Computed values

Sc₂S₃ (space group Fddd, No. 70), temperature: 300 by r²SCAN => phonon thermal conductivity along the c axis at 300 K from r2SCAN Boltzmann transport calculations 5.14 W/(m·K)
ordered MgSe₀.₂S₀.₈ (space group R3̄m, No. 166), temperature: 300 by r²SCAN => phonon thermal conductivity along the c axis at 300 K from r2SCAN Boltzmann transport calculations 4.90 W/(m·K)
CaBi₂Se₄ (space group Pnma, No. 62), temperature: 300 by r²SCAN => phonon thermal conductivity along the c axis at 300 K from r2SCAN Boltzmann transport calculations 0.54 W/(m·K)
MgHgZn₂S₄ (space group I4̄, No. 82), temperature: 300, grain: 20 by r²SCAN => phonon thermal conductivity along the c axis at 300 K from r2SCAN Boltzmann transport calculations 3.10 W/(m·K)
Cd3ZnSe4 (space group P-43m), temperature: 300, grain: 1 by r²SCAN => phonon thermal conductivity along the c axis at 300 K from r2SCAN Boltzmann transport calculations 5.77 W/(m·K)
ordered Mg₀.₅Hg₀.₅Se (space group I4̄2d, No. 122), temperature: 300, grain: 20 by r²SCAN => phonon thermal conductivity along the c axis at 300 K from r2SCAN Boltzmann transport calculations 0.78 W/(m·K)
ZnBeTe₂ (space group I4̄2d, No. 122), temperature: 300 by r²SCAN => phonon thermal conductivity along the c axis at 300 K from r2SCAN Boltzmann transport calculations 15.08 W/(m·K)
Cu₂ZnSiTe₂S₂ (space group P1, No. 1), temperature: 300 by r2SCAN+rVV10 => phonon thermal conductivity along the c axis at 300 K from r2SCAN Boltzmann transport calculations 5.92 W/(m·K)
LiHgVO₄ (space group Cmcm, No. 63), temperature: 300 by r2SCAN+rVV10 => phonon thermal conductivity along the c axis at 300 K from r2SCAN Boltzmann transport calculations 3.66 W/(m·K)
Cd₃BeTe₄ (space group I4̄2m, No. 121), temperature: 300 by r²SCAN => phonon thermal conductivity along the c axis at 300 K from r2SCAN Boltzmann transport calculations 3.81 W/(m·K)
Sr₃GeBr₂ (space group C2/m, No. 12), temperature: 300 by r²SCAN => phonon thermal conductivity along the c axis at 300 K from r2SCAN Boltzmann transport calculations 0.49 W/(m·K)
Al2GeTe (space group I-42d) by r²SCAN => phonon thermal conductivity along the c axis at 300 K from r2SCAN Boltzmann transport calculations 21.46 W/(m·K)
ordered ZnSe₀.₈S₀.₂ (space group I4̄, No. 82), temperature: 300, grain: 20 by r²SCAN => phonon thermal conductivity along the c axis at 300 K from r2SCAN Boltzmann transport calculations 15.69 W/(m·K)
MgAl2SiN4 (space group Pmn21), temperature: 300 by r²SCAN => phonon thermal conductivity along the c axis at 300 K from r2SCAN Boltzmann transport calculations 107.67 W/(m·K)
Cd4ZnTe5 (space group I-4), temperature: 300 by r2SCAN+rVV10 => phonon thermal conductivity along the c axis at 300 K from r2SCAN Boltzmann transport calculations 3.64 W/(m·K)
MgZn₂BeO₄ (space group Pmn2₁, No. 31), temperature: 300 by r²SCAN => phonon thermal conductivity along the c axis at 300 K from r2SCAN Boltzmann transport calculations 22.10 W/(m·K)
Y2GeO5 (space group C2/c), temperature: 300 by r²SCAN => phonon thermal conductivity along the c axis at 300 K from r2SCAN Boltzmann transport calculations 3.02 W/(m·K)
ordered Mg₀.₅Cd₀.₅Se (space group Pna2₁, No. 33), temperature: 300 by r2SCAN+rVV10 => phonon thermal conductivity along the c axis at 300 K from r2SCAN Boltzmann transport calculations 4.63 W/(m·K)
ordered Ge₀.₅Si₀.₅O₂ (space group C222₁, No. 20), temperature: 300, grain: 20 by r²SCAN => phonon thermal conductivity along the c axis at 300 K from r2SCAN Boltzmann transport calculations 7.12 W/(m·K)
AgCuZnSiTe₄ (space group I4̄, No. 82), temperature: 300 by r²SCAN => phonon thermal conductivity along the c axis at 300 K from r2SCAN Boltzmann transport calculations 2.99 W/(m·K)
Al₅As₃S₃ (space group Cm, No. 8), temperature: 300, grain: 1 by r²SCAN => phonon thermal conductivity along the c axis at 300 K from r2SCAN Boltzmann transport calculations 22.23 W/(m·K)
CaSn4Te5 (space group R-3m), temperature: 300 by r2SCAN+rVV10 => phonon thermal conductivity along the c axis at 300 K from r2SCAN Boltzmann transport calculations 0.98 W/(m·K)
ordered Mg₀.₅Cd₀.₅O (space group Pna2₁, No. 33), temperature: 300 by r²SCAN => phonon thermal conductivity along the c axis at 300 K from r2SCAN Boltzmann transport calculations 12.38 W/(m·K)
Zn₃BeS₄ (space group I4̄2m, No. 121), temperature: 300 by r²SCAN => phonon thermal conductivity along the c axis at 300 K from r2SCAN Boltzmann transport calculations 19.75 W/(m·K), κL(isotopically pure)/κL(natural) − 1 (r2SCAN, 300 K) 6.3 %
Mg3ZnS4 (space group Pmn21), temperature: 300 by r²SCAN => phonon thermal conductivity along the c axis at 300 K from r2SCAN Boltzmann transport calculations 14.45 W/(m·K), κL(isotopically pure)/κL(natural) − 1 (r2SCAN, 300 K) 4.68 %
Cd₃Te₂S (space group Cc, No. 9), temperature: 300 by r²SCAN => phonon thermal conductivity along the c axis at 300 K from r2SCAN Boltzmann transport calculations 3.86 W/(m·K)
MgBe₂Te₃ (space group Cmc2₁, No. 36), temperature: 300 by r2SCAN+rVV10 => phonon thermal conductivity along the c axis at 300 K from r2SCAN Boltzmann transport calculations 17.89 W/(m·K)
Mg₂GeSiN₄ (space group Pc, No. 7), temperature: 300 by r²SCAN => phonon thermal conductivity along the c axis at 300 K from r2SCAN Boltzmann transport calculations 58.28 W/(m·K)
chalcopyrite CuAlSe₂, temperature: 300 by r²SCAN => phonon thermal conductivity along the c axis at 300 K from r2SCAN Boltzmann transport calculations 6.13 W/(m·K)
Cd₃SeS₂ (space group Cmc2₁, No. 36), temperature: 300 by r2SCAN+rVV10 => phonon thermal conductivity along the c axis at 300 K from r2SCAN Boltzmann transport calculations 6.19 W/(m·K)
AgGa3As2Se2 (space group C2), temperature: 300 by r²SCAN => phonon thermal conductivity along the c axis at 300 K from r2SCAN Boltzmann transport calculations 4.85 W/(m·K)
Ba₄Ta₂O₉ (space group P321, No. 150), temperature: 300 by r²SCAN => phonon thermal conductivity along the c axis at 300 K from r2SCAN Boltzmann transport calculations 1.49 W/(m·K)